Calculated properties

Co3WSi5 (No. 119) by SCAN+rVV10 => mean atomic volume 13 Å3/atom
ZrSnSe2Te2 (No. 8) by rev-vdW-DF2 => mean atomic volume 29 Å3/atom
RuCa2O4 (No. 64), at 8 GPa by PBEsol+DMFT => largest persistent d-electron local moment in the paramagnet 1.101 μB, maximum equal-time d-shell moment 1.804 μB, QP mass enhancement 2.701
SnSe2 (No. 205) by r2SCAN+rVV10 => energy difference ΔE with respect to the I4/mcm phase 10.93 meV per atom
GaAu3Ca2 (No. 166) by DFT-PBEsol => mean atomic volume 20 Å3/atom
Y2MnAl4Ge2 (I4/mmm) by SevenNet-0 (machine-learned potential) (remark: without LO-TO splitting) => maximum zone-center phonon frequency (no LO-TO splitting) 311 1/cm
In6N2P3As (No. 8) by DFT-PBEsol => mean atomic volume 22 Å3/atom
Pt2Co3Fe3 (No. 69), -0.75% equibiaxial strain in (010) by DFT-PBEsol => magnetic moment per atom 1.7 Bohr magnetons per atom
HgZn3MnZr (No. 160), +1.6% axial strain in the [0001] direction by AM05 => electronic density of states near the Fermi level (within about 0.2 eV) 0.509 states/eV per atom, DOS spin polarization near EF -30.86 %, highest spin magnetic moment among all atomic sites 2.509 μB
AuAg9 (No. 83) by r2SCAN+D4 => electronic density of states near the Fermi level (within about 0.2 eV) 0.256 states/eV per atom
PoAsBr (No. 156) by HSE06+D3(BJ) => mean atomic volume 27 Å3/atom
Pb2Zn2Ba3Ge2 (No. 8), lattice parameters set to Ba3Zn2Sn2Pb2 values by DFT-r2SCAN => average nearest-neighbor distance ⟨dNN⟩ 2.952 Å, average Ge-site bond length (3 nearest neighbors) 2.770 Å